Simulation summary

ωB97M-V//ωB97X-D3(BJ) gives the gas-phase dissociative ionization e⁻ + CH2=CMeCOOMe → CH3OCO + CH3CCH2⁺ + 2 e⁻ (parent molecule: methyl methacrylate) a thermodynamic threshold (T = 0 K) of 11.72 eV. r2SCAN-D4//ωB97X-D3(BJ) gives dissociative ionization of gaseous Ge(NH<sub>2</sub>)<sub>2</sub> by electron impact to give Ge(NH<sub>2</sub>) + NH<sub>2</sub>⁺ + 2 e⁻ (remark: not checked against measurements) a thermodynamic threshold (T = 0 K) of 14.53 eV. CCSD(T)//ωB97X-D3(BJ) predicts that the dipolar dissociation (DD) channel e⁻ + CH<sub>3</sub>I → I⁻ + [CH<sub>3</sub>]⁺ + e⁻ (gas phase) (remark: not checked against measurements) has a thermodynamic threshold (T = 0 K) of 9.18 eV. B2GP-PLYP-D3(BJ)//ωB97X-D3(BJ) predicts that the gas-phase dissociative electron attachment e⁻ + SnH2(iPr) → SnH2 + iPr⁻ (remark: not checked against measurements) has a thermodynamic threshold (T = 0 K) of 1.74 eV. B2GP-PLYP-D3(BJ)//ωB97X-D3(BJ) predicts that the gas-phase ion-pair formation e⁻ + AuCl(PH3) → AuCl⁻ + PH3⁺ + e⁻ (remark: not checked against measurements) has a thermodynamic threshold (T = 0 K) of 10.08 eV. ωB97M-V//ωB97X-D3(BJ) gives the gas-phase dissociative electron attachment e⁻ + ZnCl(NC4H8) → ZnCl + NC4H8⁻ (ligand: pyrrolidino) (remark: not checked against measurements) a thermodynamic threshold (T = 0 K) of 2.29 eV. CCSD(T)//ωB97X-D3(BJ) gives the gas-phase dissociative ionization e⁻ + BMe(NH2)2 → B(NH2)2⁺ + CH3 + 2 e⁻ (remark: not checked against measurements) a thermodynamic threshold (T = 0 K) of 10.28 eV. PBE0-D3(BJ)//ωB97X-D3(BJ) gives the gas-phase dissociative ionization e⁻ + OEt → MeCHO + H⁺ + 2 e⁻ (parent molecule: ethoxyl radical) (remark: not checked against measurements; a structure keeps a stray imaginary mode) a thermodynamic threshold (T = 0 K) of 14.45 eV. PBE0-D3(BJ)//ωB97X-D3(BJ) gives the ionizing electron–WF<sub>4</sub>(OH) collision in the gas phase that yields the WF<sub>4</sub> cation, a neutral OH fragment and 2 free electrons (remark: not checked against measurements) a thermodynamic threshold (T = 0 K) of 12.84 eV. PBE0-D3(BJ)//ωB97X-D3(BJ) predicts that dissociative electron capture by gaseous SF<sub>4</sub> to give SF<sub>3</sub> + F⁻ (remark: not checked against measurements) has a thermodynamic threshold (T = 0 K) of 0.66 eV. r2SCAN-D4//ωB97X-D3(BJ) gives the dipolar dissociation (DD) channel e⁻ + WOCl<sub>3</sub> → O⁻ + [WCl<sub>3</sub>]⁺ + e⁻ (gas phase) (remark: not checked against measurements; a ground state's spin is unsure) a thermodynamic threshold (T = 0 K) of 13.82 eV. r2SCAN-D4//ωB97X-D3(BJ) predicts that the gas-phase ion-pair formation e⁻ + Ti(MeCp)Br3 → TiBr3⁻ + MeCp⁺ + e⁻ (remark: not checked against measurements; a ground state's spin is unsure) has a thermodynamic threshold (T = 0 K) of 9.04 eV. r2SCAN-D4//ωB97X-D3(BJ) gives the gas-phase dissociative ionization e⁻ + YH → Y + H⁺ + 2 e⁻ (remark: not checked against measurements; an atom's spin-orbit lowering may be too small) a thermodynamic threshold (T = 0 K) of 16.11 eV. CCSD(T)//ωB97X-D3(BJ) predicts that the gas-phase dissociative ionization e⁻ + 1-C4H8 → CH2CHCH2CH2⁺ (rearranged) + H + 2 e⁻ (parent molecule: 1-butene) has a thermodynamic threshold (T = 0 K) of 11.02 eV. B2GP-PLYP-D3(BJ)//ωB97X-D3(BJ) predicts that the gas-phase ion-pair formation e⁻ + BCl(AsH3) → B(AsH3)⁺ + Cl⁻ + e⁻ (remark: not checked against measurements; the neutral has a lower form) has a thermodynamic threshold (T = 0 K) of 8.21 eV. r2SCAN-D4//ωB97X-D3(BJ) gives N-atom loss on electron ionization of gaseous HN<sub>3</sub> (products: N<sub>2</sub>H⁺ + N + 2 e⁻) (parent molecule: hydrazoic acid) a thermodynamic threshold (T = 0 K) of 13.06 eV. B2GP-PLYP-D3(BJ)//ωB97X-D3(BJ) gives the gas-phase dissociative ionization e⁻ + ZrCp2Me → ZrCp2 + CH3⁺ + 2 e⁻ (remark: not checked against measurements) a thermodynamic threshold (T = 0 K) of 12.71 eV. ωB97M-V//ωB97X-D3(BJ) predicts that the gas-phase dissociative ionization e⁻ + As(O)H → AsH + O⁺ + 2 e⁻ (remark: not checked against measurements) has a thermodynamic threshold (T = 0 K) of 18.34 eV. r2SCAN-D4//ωB97X-D3(BJ) gives the gas-phase ion-pair formation e⁻ + HBr → Br⁻ + H⁺ + e⁻ (remark: not checked against measurements) a thermodynamic threshold (T = 0 K) of 13.97 eV. CCSD(T)//ωB97X-D3(BJ) predicts that Cl-atom loss on electron ionization of gaseous WH<sub>2</sub>Cl<sub>4</sub> (products: WH<sub>2</sub>Cl<sub>3</sub>⁺ + Cl + 2 e⁻) (remark: not checked against measurements) has a thermodynamic threshold (T = 0 K) of 10.89 eV. r2SCAN-D4//ωB97X-D3(BJ) gives the gas-phase dissociative ionization e⁻ + Mg(OH)(OEt) → Mg(OH) + OEt⁺ (rearranged) + 2 e⁻ (remark: not checked against measurements) a thermodynamic threshold (T = 0 K) of 10.18 eV. CCSD(T)//ωB97X-D3(BJ) predicts that the gas-phase dissociative electron attachment e⁻ + SiMe2(OH)2 → SiMe2(OH)⁻ + OH (remark: not checked against measurements) has a thermodynamic threshold (T = 0 K) of 4.80 eV. B2GP-PLYP-D3(BJ)//ωB97X-D3(BJ) gives the gas-phase dissociative electron attachment e⁻ + SiH3(hmds) → SiH3⁻ + hmds (hmds: bis(trimethylsilyl)amido) (remark: not checked against measurements) a thermodynamic threshold (T = 0 K) of 3.39 eV. ωB97M-V//ωB97X-D3(BJ) predicts that the gas-phase dissociative ionization e⁻ + GaMe2(NSi2H6) → GaMe2 + NSi2H6⁺ (rearranged) + 2 e⁻ (remark: not checked against measurements) has a thermodynamic threshold (T = 0 K) of 10.02 eV.